DFT results

crystal & space group & system & method & remark & electron effective mass [m_e] \\
\hline
LaLuO3 & P3m1 & +0.8% biaxial strain in the (11-20) plane & vdW-DF-C09 & doubtful & 1.13 \\
Hg$_3$PbS$_2$Se$_2$ & Fmm2, orthorhombic & - & LDA & - & 0.23 \\
NbScSr$_2$O$_6$ & C2/m, monoclinic & - & GGA-PBEsol & - & 0.70 \\
LiHS & Pmc21 & - & HSE & - & 0.49 \\
Mg3SnSe4 & I-42m & - & r²SCAN & doubtful & 0.58 \\
VTaCuO$_6$ & P-1, triclinic & P-1 ordered phase, 67% dissimilar pairs & r²SCAN & not the ground state; doubtful & 2.53 \\
half-Heusler PtTiGe & F-43m, cubic & - & optB88-vdW & - & 0.56 \\
VPO$_5$ & P4$_2$/mbc, tetragonal & - & PBEsol+U & - & 2.89 \\
Mg3ZnTi2Si2O12 & P1 & on the lattice of Mg3ZnGe2Si2O12 & GGA-PBEsol & doubtful & 3.62 \\
MoK$_2$OCl$_5$ & I4mm, tetragonal & uniaxial [100] strain of -3%, laterally clamped & r²SCAN & doubtful & 1.80 \\
C$_{14}$H$_{18}$Br$_2$N$_2$Pd & P-1, triclinic & at 6 gigapascals & r²SCAN+D3(BJ) & doubtful & 2.72 \\
Mn$_2$GeI$_6$ & C2/m, monoclinic & - & r²SCAN+rVV10 & - & 1.17 \\
Zn$_2$TlKAs$_2$ & P-3m1, trigonal & - & SCAN & doubtful & 0.32 \\
BiCsTe$_2$ & R3m, rhombohedral & - & HSE & - & 0.16 \\
Y2ScGaN4 & Cmmm & - & LMBJ & - & 0.40 \\
C$_4$H$_{21}$NO$_6$ & P2$_1$/m, monoclinic & at 2 gigapascals & r²SCAN+D4 & - & 0.88 \\
Sr3TiPbO7 & I4mm & - & HSEsol & - & 0.47 \\
CdPO2F & P21/m & - & rev-vdW-DF2 & - & 1.52 \\
Ba$_3$GeO$_5$ & P-43m, cubic & - & OFR2 & - & 0.41 \\
Pt$_2$ZrS$_4$Se$_2$ & P3m1, trigonal & - & LDA (VWN) & doubtful: the gap is so narrow that the bands may be inverted & 0.48 \\
Tl$_2$MgSiTeSe$_3$ & Cm, monoclinic & - & GGA-PBEsol & - & 0.27 \\
V$_2$TiSrO$_8$ & P-3m1, trigonal & +3.6% (11-20) biaxial strain & r²SCAN & - & 1.09 \\
La1 Li1 Se2 & R-3m & - & r²SCAN & - & 0.51 \\
GaAlS$_2$Te & Pmm2, orthorhombic & strained +4.5% in shear between [100] and [001] & TM & doubtful & 0.52 \\
AlAuMg$_2$Te$_4$ & I-42m, tetragonal & - & vdW-DF-cx & - & 0.12 \\
Pd$_2$HfO$_6$ & P-31m, trigonal & - & vdW-DF & - & 0.53 \\
beta-PbO & - & - & rev-vdW-DF2 & - & 0.33 \\
TaCu$_3$S$_3$Te & R3m, rhombohedral & - & HSE & - & 1.10 \\
ZnBeTe$_2$ & Pm, monoclinic & - & r²SCAN & - & 0.40 \\
dimorphite (As$_4$S$_3$) & - & +0.5% (001) biaxial strain & rev-vdW-DF2 & - & 0.81 \\
TaTlO$_4$ & P2/c, monoclinic & - & GGA-PBEsol & - & 0.60 \\
SrAsH & R3m, rhombohedral & -1.5% (0001) biaxial strain & HSE & - & 0.36 \\